MACE-MPA-0 (machine-learned potential) run on Co2Ag3 (#166) (remark: without LO-TO splitting) finished: ω_max(Γ) = 187 cm^-1
PBE0 run on A-type Gd2O3 finished: maximum spin magnetic moment on a single atom = 6.846 μ_B